formula & case & method & remark & relaxation volume (charge 0) [Å³] & slope of the formation energy with tensile biaxial strain in the (001) plane (charge 0) [meV/%] & slope of the formation energy with tensile strain under uniaxial stress along [100] (charge 0) [meV/%] \\
\hline
monoclinic hafnium oxide & complex of Hf-site Y and Hf-site Nb (Y$_{\mathrm{Hf}}$–Nb$_{\mathrm{Hf}}$), charge-state-specific ground-state geometry & HSEsol & not checked against measurements & 2.7 & -49 & -15 \\